Calculated properties

When NbRhPt14 (P4/mmm) is calculated with DFT-r2SCAN, the magnetic polarization J is 0.052 T and the Fermi-level spin polarization is -7 %.
We ran DFT-r2SCAN on LaPaV2O8 (I-4) and found that its magnetic polarization J is 0.15 T.
When Fe$_{2}$Pd$_{6}$Al (Fmmm) is calculated with DFT-r2SCAN, the magnetic polarization J is 0.71 T and the Fermi-level spin polarization is -45 %.
When SrLa$_{3}$Sb$_{3}$ (P2$_{1}$3) is calculated with r2SCAN+rVV10, the magnetic polarization J is 0.094 T and the Fermi-level spin polarization is 56 %.
We ran DFT-r2SCAN on MnPdAs$_{2}$ (Pmn2$_{1}$) and found that its magnetic polarization J is 0.60 T and its Fermi-level spin polarization is 5 %.
When Sc$_{6}$C$_{3}$Se$_{2}$ (C2/m) is calculated with DFT-r2SCAN, the magnetic polarization J is 0.060 T and the Fermi-level spin polarization is -19 %.
When Sr$_{2}$LaSb$_{2}$ (P-3m1) is calculated with r2SCAN+rVV10, the magnetic polarization J is 0.035 T and the Fermi-level spin polarization is -16 %.
We ran r2SCAN+U on Rb$_{3}$CeNb$_{2}$O$_{8}$ (P-3m1) and found that its magnetic polarization J is 0.042 T.
When BaBiTeO$_{6}$ (P312) is calculated with DFT-r2SCAN, the magnetic polarization J is 0.068 T and the Fermi-level spin polarization is 53 %.
When La$_{5}$InSn$_{2}$ (I4/mcm) is calculated with DFT-r2SCAN, the magnetic polarization J is 0.044 T and the Fermi-level spin polarization is 20 %.
We ran r2SCAN+U on TiVO$_{4}$ (Pm) and found that its magnetic polarization J is 0.17 T.
We ran DFT-r2SCAN on NpV$_{2}$PoO$_{8}$ (Imm2) and found that its magnetic polarization J is 0.34 T.
We ran r2SCAN+rVV10 on BaPtBi (P6$_{3}$/mmc) and found that its magnetic polarization J is 0.032 T and its Fermi-level spin polarization is -48 %.
When CsMn$_{2}$GeCl$_{8}$ (P-3) is calculated with r2SCAN+U+rVV10, the magnetic polarization J is 0.33 T.
We ran r2SCAN+rVV10 on NiPt3Te8 (C2/m) and found that its magnetic polarization J is 0.029 T and its Fermi-level spin polarization is 29 %.
We ran DFT-r2SCAN on Al$_{3}$Np(BO$_{3}$)$_{4}$ (C2) and found that its magnetic polarization J is 0.25 T.
We ran DFT-r2SCAN on FeNi$_{5}$Ir$_{2}$ (Pbam) and found that its magnetic polarization J is 1.02 T and its Fermi-level spin polarization is -38 %.
We ran DFT-r2SCAN on Ni$_{2}$Pd$_{5}$Pt$_{2}$ (C2/m) and found that its magnetic polarization J is 0.39 T and its Fermi-level spin polarization is -56 %.
We ran DFT-r2SCAN on Li$_{2}$RuTeO$_{6}$ (Pnn2) and found that its magnetic polarization J is 0.22 T.
When EuAl$_{2}$Te$_{4}$ (P4/nbm) is calculated with r2SCAN+rVV10, the magnetic polarization J is 0.36 T.
We ran r2SCAN+U on Li2TlCrF8 (Cmmm) and found that its magnetic polarization J is 0.25 T.
We ran DFT-r2SCAN on Y$_{5}$Ga$_{3}$ (P4/ncc) and found that its magnetic polarization J is 0.036 T and its Fermi-level spin polarization is -7 %.
We ran DFT-r2SCAN on Ni$_{2}$Pt$_{8}$Zn (C2/m) and found that its magnetic polarization J is 0.26 T and its Fermi-level spin polarization is -18 %.
When Sc2ZrF11 (Ibam) is calculated with DFT-r2SCAN, the magnetic polarization J is 0.062 T.
We ran DFT-r2SCAN on NaCdF$_{4}$ (P2$_{1}$/c) and found that its magnetic polarization J is 0.13 T.
When VMoTe4 (P-6m2) is calculated with r2SCAN+rVV10, the magnetic polarization J is 0.075 T.
We ran DFT-r2SCAN on KTl$_{2}$F$_{8}$ (C2/m) and found that its magnetic polarization J is 0.076 T.
We ran DFT-r2SCAN on ScNbCoRu (F-43m) and found that its magnetic polarization J is 0.21 T and its Fermi-level spin polarization is 79 %.
We ran DFT-r2SCAN on MoCo$_{10}$B$_{3}$ (Fm-3m) and found that its magnetic polarization J is 0.91 T and its Fermi-level spin polarization is -52 %.
When FeRu$_{2}$(CO)$_{6}$Cl$_{6}$·2H$_{2}$O (P2$_{1}$/c) is calculated with r2SCAN+U+rVV10, the magnetic polarization J is 0.10 T.
When ScPuO$_{4}$ (R-3m) is calculated with DFT-r2SCAN, the magnetic polarization J is 0.50 T.
We ran r2SCAN+U on Y$_{2}$CoPtO$_{6}$ (P2$_{1}$/c) and found that its magnetic polarization J is 0.30 T.